[HSE06] interstitial C near the interface between nitrided SiO2 and the polar faces of 4H-SiC, 1.2 Å into the amorphous SiO2 from interface 1, the Si face, (0001), of 4H-SiC against nitrided SiO2, bonded to 1 C + 1 H at charge +2, bonded to 1 C + 1 H + 2 Si at charge -2, Fermi level at the VBM of 4H-SiC, against graphite (remark: one site in one model; the defect moves or rebonds away from this site; not checked against measurements): formation energy (q = +1) = -0.22 eV, formation energy (q = 0) = 0.66 eV, formation energy (q = -1) = 3.82 eV, formation energy (q = -2) = 6.91 eV
[HSE06] substitutional Zn on an Hf site near the amorphous HfO2/amorphous InGaZn4O7 interface, 1.7 Å inside a-HfO2 from interface #1, 7 oxygen neighbours, Fermi level at the amorphous InGaZn4O7 VBM, relative to bulk hcp Zn and hcp Hf (remark: one site in one model; includes a wider rearrangement of the stack; a hybrid's energy for a metal is a doubtful reference; not checked against measurements): formation energy (q = -1) = 10.99 eV
[HSE06] La on Si's site near the interface of amorphous La2O3 on amorphous SiO2, 2.7 Å into the amorphous SiO2 from interface 1, at a site bonded to 4 O, Fermi level at the VBM of amorphous La2O3, against double hcp La and Si (remark: one site in one model; includes a wider rearrangement of the stack; not converged with the cell's size; a hybrid's energy for a metal is a doubtful reference; not checked against measurements): formation energy (q = -1) = 2.08 eV
[RPBE//rev-vdW-DF2] Ni(CH2CHCH2)Cp adsorbed on Ni/Si-terminated NiSi(111) precovered with 7.8 Ni per nm², cell cross-section 1.16 nm^2 (remark: the same calculation in rev-vdW-DF2 missed its lab check on clean surfaces): E_f relative to CpNi(allyl)(g) = -1.53 eV
[RPBE//rev-vdW-DF2] SiH3SiH2 adsorbed on I-precovered Mo(321) with 5.4 I atoms per nm², cell cross-section 1.11 nm^2 (remark: the same calculation in rev-vdW-DF2 missed its lab check on clean surfaces; an adsorbate has partly split; an adsorbed state may be short-lived): formation energy w.r.t. SiH4(g) + H2(g) = -0.26 eV, ΔE_ads relative to the clean surface (positive = weaker adsorption) = 2.23 eV
[r2SCAN] extra Ga atom at an interstitial site near the amorphous HfO2/amorphous In3GaZn2O8 interface, 0.1 Å into the amorphous HfO2 from interface 2, bonded to 5 O at charge +3, Fermi level at the VBM of amorphous In3GaZn2O8, against α-Ga (remark: one site in one model; includes a wider rearrangement of the stack; not converged with the cell's size; not checked against measurements): formation energy (q = +3) = -5.78 eV
[RPBE//rev-vdW-DF2] COOH adsorbed on Rh(211) precovered with 1.7 acac per nm², 1.78 nm² cell, acac: acetylacetonate (remark: the same calculation in rev-vdW-DF2 missed its lab check on clean surfaces): energy of formation from H2O(g), CH4(g) and H2(g) = 1.50 eV
[r2SCAN+rVV10//rev-vdW-DF2] HfCp(NH)Cl3 adsorbed on Hf/N-terminated HfN(100) (remark: the same calculation in rev-vdW-DF2 missed its lab check): formation energy w.r.t. Hf(s) + CH4(g) + HCl(g) + NH3(g) + H2(g) = -5.03 eV
[r2SCAN+rVV10//rev-vdW-DF2] adsorbed SiH3SiH2 on the silicon-terminated (111) surface of C54-phase TiSi2 already bearing 5.9 iodine adatoms per square nanometer, cell cross-section 1.36 nm^2 (remark: the same calculation in rev-vdW-DF2 missed its lab check on clean surfaces; the layer rearranges into a higher form than its reference, and a lower one may exist; the layer has a lower arrangement that the search missed): formation energy w.r.t. SiH4(g) + H2(g) = -0.20 eV, ΔE_ads relative to the clean surface (positive = weaker adsorption) = 0.33 eV
[rev-vdW-DF2] cyclo[C(CHCH2)CHCHCHCH] adsorbed on Ru/Si-terminated CsCl-type RuSi(110) precovered with 14.4 Si per nm², cell cross-section 0.97 nm^2 (remark: this method missed its lab check on clean surfaces; the surface itself rearranges; the layer rearranges into a higher form than its reference, and a lower one may exist): formation energy w.r.t. CH4(g) + H2(g) = 7.17 eV, ΔE_ads relative to the clean surface (positive = weaker adsorption) = 0.23 eV
[r2SCAN+rVV10//rev-vdW-DF2] Ta(NH3)Cp adsorbed on N-terminated ε-TaN(10-11) (remark: the same calculation in rev-vdW-DF2 missed its lab check): formation energy relative to Ta(s), CH4(g), NH3(g) and H2(g) = 3.21 eV
[optB88-vdW//rev-vdW-DF2] atomic Si on Si-precovered Ru(0001) (12.6 Si/nm²), cell cross-section 1.59 nm^2 (remark: the same calculation in rev-vdW-DF2 missed its lab check on clean surfaces; the layer has a lower arrangement that the search missed; the search may have missed a lower arrangement of the layer): formation energy w.r.t. SiH4(g) + H2(g) = -0.67 eV
[r2SCAN] interstitial C near the Si4O5N2/Si(001) interface, 0.7 Å into the Si from interface 2, bonded to 1 H + 3 Si at charge +2, bonded to 3 Si at charge -2, Fermi level at the VBM of Si, against graphite (remark: one site in one model; the defect moves or rebonds away from this site; not checked against measurements): formation energy (q = +2) = 3.18 eV, formation energy (q = +1) = 1.96 eV
[optB88-vdW//rev-vdW-DF2] atomic Al adsorbed on Al-terminated NiAl(100) (remark: the same calculation in rev-vdW-DF2 missed its lab check): formation energy relative to the Al bulk phase = -0.61 eV
[r2SCAN+rVV10//rev-vdW-DF2] C* on Ir(111) with 5.8 pre-adsorbed N* per nm², cell cross-section 1.03 nm^2 (remark: the same calculation in rev-vdW-DF2 missed its lab check on clean surfaces): formation energy w.r.t. CH4(g) + H2(g) = 2.54 eV, ΔE_ads relative to the clean surface (positive = weaker adsorption) = 1.14 eV
[HSE06] single silicon vacancy near the boundary between SiO2 and (001) Si0.75Ge0.25 epitaxially strained to Si, distance 0.9 Å into Si0.75Ge0.25 from interface 1, 2 O + 2 Si coordinated site, EF at VBM of Si0.75Ge0.25, elemental Si reference (remark: one site in one model; the defect moves or rebonds away from this site; includes a wider rearrangement of the stack; not converged with the cell's size; not checked against measurements): formation energy (q = 0) = 1.60 eV